Zr₂InCBi (space group R3m)
functional: r²SCAN
net magnetization: 0.00 Bohr magnetons per atom

KSiBO₄ (space group P-6)
functional: r²SCAN
net magnetization: 0.00 Bohr magnetons per atom

ZrPtAu (space group I4mm)
functional: r2SCAN+rVV10
net magnetization: 0.00 Bohr magnetons per atom

Yb₄BaSi₅ (space group Cmcm)
functional: r2SCAN+rVV10
net magnetization: 0.00 Bohr magnetons per atom

Y₃CNF₂ (space group P2/m)
functional: r²SCAN
net magnetization: 0.00 Bohr magnetons per atom

PaIr3 (space group Pm-3m)
functional: PBE
net magnetization: 0.00 Bohr magnetons per atom

InSiS₃ (space group C2/m)
functional: HSE06+D3
net magnetization: 0.00 Bohr magnetons per atom

Bi₃Pb₄Te₉ (space group R-3m)
functional: r²SCAN
net magnetization: 0.00 Bohr magnetons per atom

SnLiP₃O₉ (space group P-1)
functional: r²SCAN
net magnetization: 0.00 Bohr magnetons per atom

La₂ON (space group I4₁/amd)
functional: r²SCAN
net magnetization: 0.00 Bohr magnetons per atom

half-Heusler PtMgSb
functional: r2SCAN+rVV10
net magnetization: 0.00 Bohr magnetons per atom

GeAs2Te4 (space group R-3m)
functional: r2SCAN+rVV10
net magnetization: 0.00 Bohr magnetons per atom